Simulation summary

dielectric-dependent range-separated hybrid r2SCAN run on vacancy–substitutional complex V_S–Al_W in a freestanding 2H-WS2 sheet (remark: a charge is only barely stable) finished: maximum stable charge state = 1 e, minimum stable defect charge q_min = -2 e
DFT-PBEsol run on α-cristobalite SiO2(101) with 4.9 single silanols per nm², band of the O-C stretch of CH3 bonded to O (2 modes per cell) at the reacting site after the step O-H* + Si(nPr)(OMe)3 → O-Si(nPr)(OMe)2* + MeOH, 1.6 nm² cell (remark: such values missed their lab check in r2SCAN+rVV10; the product may have lower forms) finished: harmonic vibrational frequency (intensity-weighted average) = 1080 cm-1